Calculated properties

We ran RPBE//r2SCAN+rVV10 on the etch reaction ScF3(s) + 3 Htfac(g) → Sc(tfac)3(g) + 3 HF(g) (tfac = trifluoroacetylacetonate) of ScF₃ bulk phase (Pm-3m) (remark: only r2SCAN+rVV10 has a lab check's verdict) and found that its net reaction energy per atom removed is 1.99 eV.
We ran HSE06-D3(BJ)//r2SCAN+rVV10 on the etch reaction ZrF4(s) + 2 CH3COOH(g) → ZrF2(CH3COO)2(g) + 2 HF(g) of ZrF₄ bulk phase (C2/c) (remark: only r2SCAN+rVV10 has a lab check's verdict) and found that its net reaction energy per atom removed is 2.50 eV.
We ran HSE06-D3(BJ)//r2SCAN+rVV10 on the reaction Sn* + 4 F* + 2 NH3(g) → Sn vacancy + SnF4(NH3)2(g) at a top Sn atom (originally bonded to 6 F) on SnF₄(001) surface (surface area of 1.65 nm² per cell) (remark: not checked against measurements) and found that its net reaction energy per atom removed is 1.69 eV.
When the reaction Hf* + 4 F* + 2 CH3SH(g) → Hf vacancy + HfF2(SCH3)2(g) + 2 HF(g) at a top Hf atom (originally bonded to 6 F; already out on the surface, 6.3 Å from its lattice site) on fluorinated (-111) surface of monoclinic HfO₂ with 18.3 F atoms per nm² (rebuilt surface structure, A_cell = 1.31 nm²) is calculated with RPBE//r2SCAN+rVV10 (remark: r2SCAN+rVV10 missed its lab check on which materials etch; the surface has many rebuilt forms, and lower ones may exist; the surface is metastable, as it has a lower form), the net reaction energy per atom removed is 2.89 eV.